Within DFT-PBEsol, O$_6$SnSrTe (P312) is found to have a bulk modulus of 95 GPa.